Simulation summary

We ran optB88-vdW//rev-vdW-DF2 on the elementary step cyclo[CH(SiH3)CHCHCHCH]* → cyclo[CH(SiH2)CHCHCHCH]* + H* on the Co/Si-terminated CoSi2(110) surface (remark: not checked against measurements) and found that its energy change of the surface reaction, each species adsorbed on its own is -0.66 eV.
When Li interstitial in a-La2Si2O7 (Fermi level at mid-gap) is calculated with DD-PBE0 on r2SCAN geometries (remark: not checked against measurements; a learned potential made the glass), the energetically favoured charge state is 1 e.
We ran B3LYP-D4/C-PCM on the second intermediate in the aqueous cleavage of the Si-O bond of SiH3-OSiH3 (a cluster model of hydrogen silsesquioxane) by HF with H3O⁺ (3 further explicit waters, etchant at 1 mol/L, its parts already together, associative path; at this point: adduct) and found that its interatomic distance r(Si-O) for the bond to the departing group is 2.337 Å, its silicon–fluorine distance in the new bond is 1.688 Å and its entering group–reaction centre–leaving group bond angle is 178 °.
We ran HISS on a Si₂Ge-back-bonded Ge dangling bond near the interface of SiO2 with strain-free Si0.5Ge0.5(001) (1.4 Å into the Si0.5Ge0.5 from interface 1, Fermi level at the VBM of Si0.5Ge0.5, against H2 molecules) (remark: one site in one model; not checked against measurements) and found that its formation energy starting from the H-saturated site, charge state q = +1 is 0.74 eV, its formation energy starting from the H-saturated site, charge state q = 0 is 0.88 eV and its formation energy starting from the H-saturated site, charge state q = -1 is 1.77 eV.